Calculated properties

Within r²SCAN, orthorhombic CaY₄S₆ [Cmcm, orthorhombic] is found to have a shear modulus μ of 38.5 GPa, a tensile modulus of 98.5 GPa, a Poisson's ratio of 0.28, a ρ_calc of 3.89 g cm⁻³, a bulk modulus under hydrostatic loading of 73.9 GPa and a Ranganathan–Ostoja-Starzewski anisotropy index of 0.52.
monoclinic La₄CS₃ [P2/c, monoclinic] was studied in r²SCAN, where its S 3p-band center vs. E_F (occupied states) equals -4.34 eV.
Within r²SCAN+rVV10, tetragonal Rb₂MgTiS₄ [I4̄, tetragonal] is found to have an electron occupation of the 4p subshell per rubidium atom of 6.0, a mean energy of the filled rubidium 4p states measured from the valence band edge of -9.68 eV, an electron occupation of the 3d subshell per titanium atom of 2.6, an electron occupation of the 3p subshell per sulfur atom of 5.1 and a mean energy of the filled sulfur 3p states measured from the valence band edge of -1.14 eV.
Within r²SCAN, Li2La2Si3 [Cmcm] is found to have an Im ε_inter at ħω = 0.5 eV of 35, an Im ε_inter at ħω = 0.75 eV of 22, an Im ε_inter at ħω = 1 eV of 14, an Im ε_inter at ħω = 1.25 eV of 13, an Im ε_inter at ħω = 1.5 eV of 16 and an Im ε_inter at ħω = 2 eV of 18.
Within r²SCAN, monoclinic Ba₂Sr₄Ag [P2/m, monoclinic] is found to have a mean Bader atomic volume of barium of 68.9 Å^3, a mean Bader atomic volume of strontium of 45.0 Å^3 and a mean Bader atomic volume of silver of 60.6 Å^3.
rhombohedral YMg₂Pt₉ [R3̄m, rhombohedral] was studied in r²SCAN, where its E_f equals -0.67 eV atom⁻¹.
Within r²SCAN, BaSr5Ag6 [Cmmm] is found to have a reflection dip wavelength λ_dip of 700 nm and a dip reflectance of 33 %.
Within r²SCAN, orthorhombic TbGa [Cmcm, orthorhombic] is found to have an electron occupation of the 5d subshell per terbium atom of 2.0, a Tb 5d-band center vs. E_F (occupied states) of -1.55 eV, an electron occupation of the 4s subshell per gallium atom of 1.1, a Ga 4s-band center vs. E_F (occupied states) of -6.12 eV, an electron occupation of the 4p subshell per gallium atom of 2.4 and a Ga 4p-band center vs. E_F (occupied states) of -1.75 eV.
monoclinic Y₄NiCu₃ [Pm, monoclinic] was studied in r²SCAN, where its Y 4d partial density of states at the Fermi level per eV per Y atom equals 0.81, its Ni 3d partial density of states at the Fermi level per eV per Ni atom equals 0.28 and its Cu 3d partial density of states at the Fermi level per eV per Cu atom equals 0.059.
tetragonal SrCdBiH [P4/nmm, tetragonal] was studied in r²SCAN, where its volume per atom equals 24.3 Å3/atom.
tetragonal Nb₄Ru₅In [P4/mmm, tetragonal] was studied in r²SCAN, where its volume per atom equals 16.0 Å3/atom.
cubic lead(IV) sulfide (PbS₂) [Pa3̄, cubic] was studied in HSE, where its theoretical E_gap equals 1.42 eV.
Within r²SCAN shifted to the HSE06 gap, rhombohedral PrNpO₄ [R3̄m, rhombohedral] is found to have a RI at 589 nm (polarization ⊥ c) of 2.41 and a refractive index along the c axis at 589 nm of 2.34.
Within r²SCAN, tetragonal PtCu₃ [I4/mmm, tetragonal] is found to have a real permittivity ε′ at 633 nm of -9.5 and an imaginary relative permittivity (2nk) at 633 nm of 19.
cubic Ba₄YBi₃O₁₂ [Im3̄m, cubic] was studied in r²SCAN, where its barium electric field gradient (V_zz) equals -0.87 ×10²¹ V/m², its η of the EFG at Ba equals 0.00, its Ba quadrupolar coupling magnitude equals 4.95 MHz, its highest-frequency Ba NQR line equals 2.47 MHz, its yttrium electric field gradient (V_zz) equals 0.00 ×10²¹ V/m² and its bismuth electric field gradient (V_zz) equals -22.5 ×10²¹ V/m².
Within r²SCAN, orthorhombic Lu₂FeB₆ [Pbam, orthorhombic] is found to have a Lu 5d partial density of states at the Fermi level per eV per Lu atom of 0.22, a Lu 4f partial density of states at the Fermi level per eV per Lu atom of 0.005, a Fe 3d partial density of states at the Fermi level per eV per Fe atom of 0.50 and a B 2p partial density of states at the Fermi level per eV per B atom of 0.052.
Within r²SCAN, tetragonal LaNiCuIn₂ [P4/nmm, tetragonal] is found to have an electron occupation of the 5d subshell per lanthanum atom of 2.1, a La 5d-band center vs. E_F (occupied states) of -2.09 eV, an electron occupation of the 4f subshell per lanthanum atom of 0.1, a La 4f-band center vs. E_F (occupied states) of -1.46 eV, an electron occupation of the 3d subshell per nickel atom of 8.9 and a Ni 3d-band center vs. E_F (occupied states) of -1.50 eV.
Within r²SCAN, tetragonal La₂YAl [P4mm, tetragonal] is found to have a volume per atom of 31.3 Å3/atom.
Within r²SCAN+U, 4H-BaCrO₃ is found to have a L* value of 42, an a* value of 2, a CIELAB b* of -6 and a CIELAB chroma C* of 7.
Within r²SCAN, Y3ZrIr8 [R3m] is found to have a shear modulus μ of 98.6 GPa, a tensile modulus of 258 GPa, a Poisson's ratio of 0.31, a ρ_calc of 14.9 g cm⁻³, a bulk modulus under hydrostatic loading of 225 GPa and a Ranganathan–Ostoja-Starzewski anisotropy index of 0.24.
Within r²SCAN, rhombohedral BaMgZn₄Al₂ [R3̄m, rhombohedral] is found to have a plasma energy of 5.16 eV, a √⟨v_F²⟩ of 7.92 ×10⁵ m/s, a product of resistivity and mean free path of 15.6 ×10⁻¹⁶ Ω m², a minimum plasma frequency of 3.21 eV, a maximum plasma energy ħω_p of 5.90 eV and a product of resistivity and electron mean free path along the most favourable axis of 12.3 ×10⁻¹⁶ Ω m².
Within r²SCAN+U, rhombohedral CoIrF₆ [R3̄, rhombohedral] is found to have a bulk modulus B of 38 GPa.
monoclinic (H₃O)K(HSO₄)₂ [P2₁/c, monoclinic] was studied in r²SCAN, where its electron DOS effective mass equals 0.57 m₀, its effective conduction band density of states (300 K) equals 1.1e+19 cm⁻³, its energy separation to the next conduction band equals 0.66 eV, its hole effective mass m_h* equals 49 m₀, its effective hole mass for density of states calculations equals 21 m₀ and its VB effective density of states at 300 K equals 2.5e+21 cm⁻³.
Within r²SCAN+rVV10, monoclinic Zr₄PTe₄ [C2/m, monoclinic] is found to have a reflection dip wavelength λ_dip of 400 nm and a dip reflectance of 35 %.